DFT results

When an In atom (bonded to 6 O at 2.10 to 2.28 Å) in amorphous multicomponent oxide with In, Ga and Zn cations in a mole ratio of 3:1:1 (quenched structure 7, no defects) is calculated with HSE06 on r2SCAN geometries (remark: such values missed their lab check, which had only other elements; a learned potential made the glass), the quadrupole coupling constant C_Q of ¹¹⁵In is 197 MHz. When an In atom (with a share of the trapped electrons; neighbours O at 2.09, 2.14, 2.15 and 2.20 Å; nearest metal In at 2.77 Å; 5.42 Å from the defect) at interstitial H (charge -1; as a hydroxyl; nearest metals Ga at 2.5 Å, Ga at 2.5 Å, In at 2.6 Å, In at 2.7 Å and In at 2.8 Å) in amorphous multicomponent oxide with In, Ga and Zn cations in a mole ratio of 4:1:1 is calculated with LAK on r2SCAN geometries (remark: such values missed their lab check, which had only other elements; a learned potential made the glass; the structure isn't a minimum in HSE06; metals trap two of the electrons, and in HSE06 such forms are almost never as stable as charge +1), the quadrupole coupling constant C_Q of ¹¹⁵In is 315 MHz and the electric field gradient asymmetry parameter is 0.44. When an In atom (bonded to 5 O; 3.41 Å from the defect) at interstitial H (charge -1; as a hydroxyl; nearest metals In at 2.4 Å, In at 2.7 Å, In at 2.8 Å, Ga at 2.9 Å and In at 3.4 Å) in amorphous multicomponent oxide with In, Ga and Zn cations in a mole ratio of 10:1:1 is calculated with LAK on r2SCAN geometries (remark: such values missed their lab check, which had only other elements; a learned potential made the glass; the structure isn't a minimum in HSE06; it may ionize in a larger cell; metals trap two of the electrons, and in HSE06 such forms are almost never as stable as charge +1; includes a lasting rearrangement of the glass), the quadrupole coupling constant C_Q of ¹¹⁵In is -198 MHz. We ran LAK on r2SCAN geometries on an In atom (bonded to 5 O; 3.33 Å from the defect) at interstitial H (charge -1; as H on metal; nearest metals Ga at 1.7 Å, Ga at 1.9 Å, Ga at 2.8 Å, Ga at 2.9 Å and In at 3.3 Å) in amorphous In-Ga-Zn oxide (In:Ga:Zn = 3:2:1) (remark: such values missed their lab check, which had only other elements; a learned potential made the glass; usually not the lowest form at this charge) and found that its quadrupole coupling constant C_Q of ¹¹⁵In is 224 MHz. We ran LAK on r2SCAN geometries on an In atom (bonded to 5 O; 3.48 Å from the defect) at interstitial H (charge -1; as H on metal; nearest metals In at 1.8 Å, In at 2.1 Å, In at 2.8 Å, In at 2.9 Å and In at 3.5 Å) in amorphous InGaO_x (In/Ga = 3/1) (remark: such values missed their lab check, which had only other elements; a learned potential made the glass; usually not the lowest form at this charge) and found that its quadrupole coupling constant C_Q of ¹¹⁵In is 261 MHz. We ran HSE06 on r2SCAN geometries on an In atom (bonded to 6 O at 2.12 to 2.37 Å) (the lower in coupling of 2 such) in amorphous InZnO_x (In/Zn = 5/1) (quenched structure 4, no defects) (remark: such values missed their lab check, which had only other elements; a learned potential made the glass) and found that its quadrupole coupling constant C_Q of ¹¹⁵In is -193 MHz. When an In atom (bonded to 5 O; to 6 O without the defect; 2.00 Å from the defect) at an O vacancy (charge 0; the missing O was bonded to 4 In; nearest metals In at 2.0 Å, In at 2.0 Å, In at 2.5 Å, In at 2.6 Å and In at 3.3 Å) in amorphous InZnO_x (In/Zn = 2/1) is calculated with LAK on r2SCAN geometries (remark: such values missed their lab check, which had only other elements; a learned potential made the glass; it may ionize in a larger cell; includes a lasting rearrangement of the glass), the quadrupole coupling constant C_Q of ¹¹⁵In is 130 MHz. When an In atom (with a share of the trapped electrons; neighbours O at 2.12, 2.16, 2.24 and 2.29 Å; nearest metal In at 3.07 Å; 1.69 Å from the defect) at an O vacancy (charge 0; the missing O was bonded to 4 In; nearest metals In at 1.7 Å, In at 1.9 Å, In at 2.3 Å, In at 2.4 Å and Ga at 3.5 Å) in amorphous In-Ga oxide (In:Ga = 2:1) is calculated with HSE06 on r2SCAN geometries (remark: such values missed their lab check, which had only other elements; a learned potential made the glass; it may ionize in a larger cell), the quadrupole coupling constant C_Q of ¹¹⁵In is 183 MHz and the electric field gradient asymmetry parameter is 0.70. We ran HSE06 on r2SCAN geometries on an In atom (bonded to 5 O; to 6 O without the defect; 3.72 Å from the defect) at an O vacancy holding one H (charge +1; as H on metal; the missing O was bonded to 1 In, 2 Ga and 1 Zn; nearest metals Ga at 1.8 Å, Zn at 2.2 Å, In at 2.4 Å, Ga at 3.1 Å and Zn at 3.5 Å) in amorphous multicomponent oxide with In, Ga and Zn cations in a mole ratio of 2:3:1 (remark: such values missed their lab check, which had only other elements; a learned potential made the glass; includes a lasting rearrangement of the glass) and found that its quadrupole coupling constant C_Q of ¹¹⁵In is 150 MHz. When an In atom (with a share of the trapped electrons; neighbours O at 2.22, 2.27, 2.29 and 2.58 Å; H at 2.02 Å; nearest metal Zn at 2.79 Å; 1.53 Å from the defect) at an O vacancy with one H 2.3 Å away (charge -1; as H on metal; the missing O was bonded to 1 In and 3 Zn; the metals nearest to the vacant site are In at 1.5 Å, Zn at 1.7 Å, Zn at 1.9 Å, Zn at 2.4 Å and Zn at 3.4 Å) in amorphous In-Zn oxide (In:Zn = 1:1) is calculated with HSE06 on r2SCAN geometries (remark: such values missed their lab check, which had only other elements; a learned potential made the glass; it may ionize in a larger cell; metals trap two of the electrons, and in HSE06 such forms are almost never as stable as charge +1), the quadrupole coupling constant C_Q of ¹¹⁵In is 212 MHz and the electric field gradient asymmetry parameter is 0.61. When an In atom (bonded to 7 O; 2.95 Å from the defect) at interstitial H (charge -1; as a hydroxyl; nearest metals Ga at 2.2 Å, Zn at 2.3 Å, In at 2.4 Å, In at 3.0 Å and In at 3.0 Å) in amorphous In-Ga-Zn oxide (In:Ga:Zn = 2:1:1) is calculated with r2SCAN (remark: such values missed their lab check, which had only other elements; a learned potential made the glass; it may ionize in a larger cell; metals trap two of the electrons, and in HSE06 such forms are almost never as stable as charge +1), the quadrupole coupling constant C_Q of ¹¹⁵In is -320 MHz and the electric field gradient asymmetry parameter is 0.70. When an In atom (bonded to 5 O; to 6 O without the defect; 2.68 Å from the defect) at an O vacancy with one H 2.5 Å away (charge -1; as H on metal; the missing O was bonded to 3 In and 1 Zn; the metals nearest to the vacant site are In at 1.6 Å, In at 1.8 Å, Zn at 2.7 Å, In at 2.7 Å and In at 3.3 Å) in amorphous multicomponent oxide with In, Ga and Zn cations in a mole ratio of 5:1:3 is calculated with r2SCAN (remark: such values missed their lab check, which had only other elements; a learned potential made the glass; metals trap two of the electrons, and in HSE06 such forms are almost never as stable as charge +1), the quadrupole coupling constant C_Q of ¹¹⁵In is -236 MHz and the electric field gradient asymmetry parameter is 0.87.